First-principles data

gas-phase dissociative ionization e⁻ + Y(NH2)(OEt)2 → Y(NH2)(OEt)⁺ + OEt + 2 e⁻ | B2GP-PLYP-D3(BJ)//ωB97X-D3(BJ) (remark: not checked against measurements; a structure keeps a stray imaginary mode) | 0 K thermochemical threshold energy 10.25 eV
shorted parallel-plate capacitor made of (0001)-oriented WZ Zn$_{0.67}$Mg$_{0.33}$O and (111)-oriented, hafnium-terminated HfN electrodes, 8 cation layers thick, ordered alloy with zigzag minority-cation chains, rock-salt HfN strained to match the film, single domain | LDA on r²SCAN+rVV10 geometries (remark: the same calculation in r2SCAN+rVV10 missed its lab check; an interface reacted; carriers spilled into the film in r2SCAN+rVV10, so barriers and fields reflect a pinned band edge, not the interface; includes any change in the interface's bonding) | electron barrier change ΔΦ$_{n}$ upon polarization switching (away from the electrode minus toward it) 0.70 eV
monoclinic ZrO2 [P21/c], Cl on O's site next to Ga on Zr's site, charge -1, spin 1/2, on the O site with 3 Zr at a mean 2.09 Å, about C1 symmetry, nucleus: Zr with 6 O at 2.12 to 2.29 Å and 1 Cl at 2.51 Å, with the most spin | DD-PBE0 on HSE06 geometries (remark: hardly checked against measurements for such a metal; this charge is never the stable one; the orbital term is left out, and may be large; the isotropic part lacks core polarization) | ⁹¹Zr anisotropic hyperfine coupling constant b (A∥ = a + 2b) -11.0 MHz
ZrSiO4 [I41/amd], N on O's site next to N on O's site, in its lowest form at each charge | r2SCAN (remark: the pair may not be bound; its two charges lie on unlike sites or axes; not checked against measurements) | charge-state transition level (0/-2) referenced to the VBM 2.46 eV | dε(0/-2)/dP, referenced to the VBM 18 meV/GPa | linear pressure coefficient of E$_{CBM}$ − ε(0/-2) 9 meV/GPa